DFT results

formula & symmetry & functional & remark & lowest Γ-point phonon frequency excluding acoustic modes (imaginary reported as negative) [1/cm] & average ε∞ \\
\hline
TiSiO₄ & Cmmm & LDA & doubtful & 115.1 & 5.728 \\